Calculations on the reaction CH2CH(CH3)2* → H* + CH2C(CH3)2(g) (β-hydride elimination; the group's β H atom goes to a surface Ge atom that is two bonds from its site) at the two atoms of one dimer (Ge-CH2CH(CH3)2 and Ge-H) on otherwise clean Si(001)-(2×1) surface whose top layer is Ge (periodic cell with a 2.36 nm² cross section) with r2SCAN+rVV10 (remark: a state with two lone dangling bonds may have a lower, spin-polarized form) yield a ΔZPE (reactants → separated products) of -0.13 eV.